First-principles data

Formula  Symmetry  System  observed  Functional  Remark  Surface formation energy [J m-2]
B2 RhAl  Pm-3m  (110) surface, 6.4 Å film  -  DFT (PBEsol)  doubtful: it includes the strain energy of another functional's geometry  2.14
hexagonal ScLa3Ge3  No. 187  (11-20) surface, 7.0 Å film  -  DFT (PBE)  -  0.99
rhombohedral InScN2  No. 166  (10-10) surface, 4.7 Å film  -  DFT (LDA)  doubtful: it includes the strain energy of another functional's geometry  2.76
monoclinic LiPS3  No. 12  (110) surface, 22.5 Å film  -  DFT (PBE)  -  0.04
monoclinic TiMgO3  No. 12  (001) surface, 6.4 Å film  -  SevenNet-l3i5+D3(BJ) (machine-learned potential)  -  0.88
ZnO  P42/mnm  (100) surface, 5.6 Å film  -  PET-OMAD-S (machine-learned potential)  -  0.60
cubic SnPtS  No. 198  (001) surface, 12.2 Å film  -  DFT (PBEsol)  -  1.10
face-centered cubic Au  -  (110) surface, 4.3 Å film  Au (Fm-3m): mean surface energy = 1.41 J/m² (near melting point)  DFT (PBEsol)  -  1.28
monoclinic Ti4ZrN5  No. 12  (100) surface, 13.1 Å film  -  DFT (PBEsol)  -  2.85
trigonal AlGaN2  No. 156  (11-20) surface, 9.4 Å film  -  DFT (PBEsol)  -  2.13
orthorhombic In3PAs2  No. 44  (100) surface, 8.5 Å film  -  PW91  doubtful: it includes the strain energy of another functional's geometry  0.48
B2 AlRu  No. 221  (110) surface, 10.5 Å film  -  DFT (LDA)  -  2.63
orthorhombic tridymite (SiO2)  C2221  (110) surface, 13.1 Å film  SiO2 (phase not stated): mean surface energy = 0.287 J/m²  WC  doubtful: it includes the strain energy of another functional's geometry  1.80
LaRhGe3  I4mm  (100) surface, 4.5 Å film  -  DFT (PBE)  -  0.96
orthorhombic TiSiO4  No. 65  (010) surface, 12.7 Å film  -  rigid-ion Morse (force field)  -  1.69
β-Si3N4  -  (0001) surface, 7.3 Å film  Si3N4 (phase not stated): mean surface energy = 1.8 J/m² (powder, clean, not oxidised)  PBE+D3  doubtful: it includes the strain energy of another functional's geometry  3.06